DFT results

crystal & space group & case & functional & remark & result \\
\hline
α-gallium nitride & - & Ti incorporated on the Ga sublattice, q = +1, without phonon-carrier scattering, orientational average & PBEsol (partly with r2SCAN force constants) + T-matrix and Boltzmann transport & the same calculation in r2SCAN missed its lab check on dopants that give free carriers; the defect's scattering is probably a little low; from a small supercell, whose images affect the defect strongly & threshold defect concentration (lowering the lattice thermal conductivity at 300 K by 10%) 2.7e+19 cm⁻³; threshold defect concentration (lowering the lattice thermal conductivity at 300 K by 50%) 4.4e+20 cm⁻³ \\
the gas-phase dissociative ionization e⁻ + GaMe2(GeH3) → GaMe2⁺ + GeH3 + 2 e⁻ & - & - & ωB97M-V//ωB97X-D3(BJ) & not checked against measurements & thermochemical threshold energy at 0 K 8.73 eV \\
[MoO3(OH)]⁻(aq) & - & tetrahedral, S = 0 & B3LYP-D4/C-PCM with no outer waters & - & highest harmonic wavenumber 3765 cm-1 \\
non-crystalline Al2O3 with 7.2 surface OH groups per square nanometer & - & reaction OH* + imidazole → N2C3H3* + H2O, lateral cell area: 1.11 nm² & rev-vdW-DF2//r2SCAN+rVV10 & not checked against measurements; one patch of a glass that a learned potential made; other bonds change too; the slab has a lower form & reaction energy (from the separated reactants to the adsorbed products) 0.07 eV; reaction energy (from the separated reactants to the separated products) 0.97 eV; desorption energy of the gaseous product 0.90 eV \\
4H-silicon carbide & P6_3mc & pair made of As incorporated on the Si sublattice and N incorporated on the C sublattice, 4H polytype, charge +1, spin 1/2, on the hexagonal site of C and the quasi-cubic site of Si, about Cs symmetry, nucleus: C with 4 Si at 1.86 to 1.90 Å, 4.67 Å from the atom with the most spin, mean of 2 alike & r2SCAN on HSE06 geometries & - & net spin on the atom (in its Voronoi cell) 0.013 electrons \\
BAs & F-43m & slip by 1/2[110] on (001), between atomic planes 1.20 Å apart & PBEsol on r2SCAN geometries & not checked against measurements & unstable stacking fault energy (relaxed only along the normal) 4635 mJ/m² \\
amorphous 4:1:1 indium-gallium-zinc oxide & - & O atom (bonded to 3 In and 1 Zn at 2.03 to 2.31 Å), quenched structure 2, no defects & r2SCAN & such values missed their lab check; a learned potential made the glass & quadrupole coupling C_Q of ¹⁷O 2.75 MHz; field-gradient asymmetry η 0.56 \\
amorphous In-Zn oxide (In:Zn = 1:2) & - & O atom (bonded to 3 Zn; 3.24 Å from the defect) at an O vacancy holding two H (charge +2; as one H on metal and a hydroxyl; the missing O was bonded to 2 In and 2 Zn; nearest metals Zn at 2.0 Å, In at 2.1 Å, In at 2.6 Å, Zn at 3.0 Å and Zn at 3.0 Å) & LAK on r2SCAN geometries & such values missed their lab check; a learned potential made the glass & quadrupole coupling C_Q of ¹⁷O 4.40 MHz \\
structurally amorphous Ta54C36N10 & - & quenched from the melt, no thermal motion & PBEsol + Kubo-Greenwood & the same calculation in r2SCAN missed its lab check on glasses; some light atoms bonded to each other; one sample is partly crystalline; a learned potential made the glass & residual resistivity 203 μΩ cm \\
substitutional Cl on the O site in amorphous Ga-Zn-O (Ga:Zn = 1:5) & - & O site, first-shell Zn at 1.82, 2.05, 2.12 and 2.18 Å in the undefected cell & DD-PBE0 & a learned potential made the glass; not checked against measurements; one site in one model & transition level below conduction band (+1/-1) 0.17 eV \\
the bcc Mo(110) / 7.8 C atoms per nm² / fcc Cu(111) junction & - & listed from the bottom up, matched at 11:14 surface cells, strained by up to 1.7%, each crystal's close-packed rows turned from the last one's by 4° & LAK + Landauer transport & the same calculation in r2SCAN missed its lab check on sharp joins of pure metals; an idealized interface; a lower structure may exist & specific resistance 1.25 fΩ m²; mean electron reflection probability (incident from the lower Mo) 57.8 %; mean electron reflection probability (incident from the upper Cu) 58.4 %; Landauer conductance per area 0.4647 ×10¹⁵ S/m² \\
α-AlF3, (11-20) surface & - & top Al atom (originally bonded to 5 F) carrying 1 acac (the surface has 1 F fewer), lateral cell area of 1.39 nm² & r2SCAN+rVV10 & - & Bader charge of the Al atom 2.64 e; total Bader charge of the ligands -0.81 e; outward displacement of the Al atom 0.19 Å; length of the Al atom's shortest bond to the surface 1.84 Å; number of the Al atom's remaining bonds to the surface 4 \\
a shorted capacitor of polar (Pca21) Hf0.5Zr0.5O2 (001) between W(110) electrodes & - & 8 cation planes thick, ordered alloy, bcc W strained to fit the film, abrupt single-domain model, polarization counted from cubic fluorite, with 1/2 H added for each outermost cation at its top interface, polarized away from the top interface & r2SCAN+rVV10 & not checked against measurements & shift of the top interface's electron barrier from the stoichiometric interface's 0.20 eV \\
pseudomorphic Si0.75Ge0.25(001)-2×1 on the Si lattice (−1.0% strain), with co-adsorbed H on sites surrounding the reaction site & - & reaction B2H6(g) → BH3* + BH3(g) (dissociative adsorption) at the two atoms of one dimer (bare Ge and bare Ge), 2.36 nm² slab cell & r2SCAN+rVV10 & one random arrangement of the alloy; the saddle covers only part of the step & zero-point correction to the activation barrier (from the adsorbed state) -0.08 eV; zero-point correction to the transition-state energy (relative to the separated reactants) -0.05 eV \\
gaseous SiCpCl⁺ & - & doublet, cation of: chloro(cyclopentadienyl)silicon & ωB97X-D3(BJ) & - & zero-point energy 2.366 eV \\
Co_6 adsorbed on pristine β-Si3N4(0001) & - & putative global minimum, unreacted with the surface & rev-vdW-DF2 & the same calculation in r2SCAN+rVV10 missed its lab check; the surface is metastable, as it has a lower form & binding energy per atom against isolated adatoms (positive if bound) 0.01 eV; energy per atom relative to the bulk metal 0.64 eV; binding energy per atom against free atoms (positive if bound) 4.53 eV; energy to split into adsorbed clusters of 4 and 2 atoms -0.32 eV; energy to split into adsorbed clusters of 3 and 3 atoms -0.78 eV \\